Computed values

Task: estimate the HSE result for Ag3 Co1 Zn4 (1 1 0) (P4/mmm) (4.0 Å film).
Answer: DOS within ~0.2 eV of E_F 0.253 states/eV per atom, spin polarization around the Fermi energy 1.84 % and max. atomic spin moment m_s 1.970 μ_B

Task: estimate the r²SCAN result for N1 Ti1 Zr1 (Pmn2_1).
Answer: cell parameter a 3.170 Å, cell length b 5.198 Å, c 5.185 Å, density ρ 5.950 g/cm³, average nearest-neighbor distance 2.146 Å and shortest interatomic distance 2.092 Å

Q: What does HSE give for Rh2Al3 (P-3m1)?
A: The DOS within ~0.4 eV of E_F is 0.419 states/eV per atom.

Task: estimate the rMS-RPBEl result for a neutral Au vacancy (5-fold site) in Y2Au3AgGa4 (P-4m2) (30-atom cell).
Answer: DOS within ~0.4 eV of E_F 0.471 states/eV per atom

Task: estimate the TASK result for Cr1 Rh3 (1 0 0) (I4/mmm) (5.6 Å film) (remark: doubtful).
Answer: magnetization M 0.4 μ_B/atom

Task: estimate the DFT-LDA result for Al1 Hf1 Pt1 (P-62m).
Answer: DOS within ~0.4 eV of E_F 0.367 states/eV per atom

Task: estimate the r²SCAN+D3(BJ)-ATM result for a Ga_Mg center in Ca1 Mg1 O6 Ti2 (R3) (1 in 4).
Answer: substitution energy 3.7 eV

Q: What does BEEF-vdW give for Au1 Mg1 Sr1 (0 1 0) (Pnma) (6.7 Å film)?
A: The WF is 3.3 eV.

Q: What does MS-B86bl give for Cu4 Ni4 Pd1 (I4/mmm)?
A: The calculated band-gap energy is 0.0 eV.

Q: What does HSE give for a Fe_Pt center in In5 Pt1 Zr1 (P4/mmm) (1 in 4) (remark: doubtful)?
A: The net spin magnetisation per cell is 1.908 μ_B.

Task: estimate the GGA-PBEsol result for Cu1 Hf1 Sc2 (1 1 0) (P4/mmm) (4.4 Å film).
Answer: surface formation energy 1.3 J m⁻²

Q: What does SevenNet-0 (machine-learned potential) give for a V_Cd[0] center (site 2 of 5) in Cd5 S3 Se3 Zn1 (P3m1) (36-atom cell, from the pure elements)?
A: The ΔE_f is 2.8 eV.

Task: estimate the WC result for Al1 Cu8 (I4/mmm) (remark: doubtful: it includes the strain energy of another functional's geometry).
Answer: E_f -0.1 eV per atom

Q: What does MACE-MPA-0 (machine-learned potential) give for Ge3 Ni1 Pd2 Si1 (Cm)?
A: The V/N is 16 A^3/atom.

Q: What does r²SCAN give for a neutral N vacancy (5-fold site) in Hf3Zr3TaN8 (R-3m) (30-atom cell)?
A: The mean outward relaxation of the nearest neighbours around the defect is 0.036 Å and the maximum change in position of a host atom is 0.096 Å.

Task: estimate the PBEsol+D3(BJ) result for a two-dimensional structure of Ag1 C1 F3 O3 S1 (R-3) (2 layers).
Answer: m_e* 1.35 m0

Task: estimate the GGA-PBEsol result for Ni1 Pt1 Si4 (P4/mmm).
Answer: V/N 15 A^3/atom

Task: estimate the GGA-PBEsol result for iron diantimonide (0 0 1) (Pnnm) (4.7 Å film).
Answer: surface formation energy 1.0 J m⁻²

Task: estimate the r²SCAN result for In2 Ta1 Ti3 (1 1 0) (P4/mmm) (4.6 Å film).
Answer: DOS within ~0.2 eV of E_F 1.391 states/eV per atom

Task: estimate the GGA-PBEsol result for tin ditelluride (1 1 0) (Pa-3) (7.9 Å film) (remark: doubtful: the cells may differ in a second way, such as a distortion that only some of them made, so their differences needn't come from the stated change).
Answer: E_vac − E_VBM 4.4 eV

Q: What does r²SCAN give for the (101) surface of Hf5Ru4In (P4/mmm) (9.4 Å film)?
A: The DOS within ~0.2 eV of E_F is 0.649 states/eV per atom.

Q: What does PET-OMat-S (machine-learned potential) give for Hf1 In2 Ru8 Sc5 (P2/m)?
A: The Voigt–Reuss–Hill shear modulus is 62.06 GPa, the modulus of elasticity (Hill average) is 163.8 GPa, the maximum phonon frequency at Γ (simulation cell) is 262.5 1/cm, the energy of mixing ΔE_mix (reference states: Hf3Ru4In and Sc3Ru4In, both in space group R-3m) is -10.43 meV atom⁻¹, the Hill-averaged Poisson ratio is 0.320 and the isotropic aggregate V_P is 5.106 km s⁻¹.

Task: estimate the GGA-PBEsol result for Mg substituting for W in WO3 (P-421m) (1 in 8) (remark: doubtful: the cell isn't fully relaxed).
Answer: net spin magnetisation per cell 2.01 μ_B and max. atomic spin moment m_s 1.030 μ_B

Q: What does HISS give for SrNiGe3 (I4mm)?
A: The DOS within ~0.4 eV of E_F is 0.264 states/eV per atom.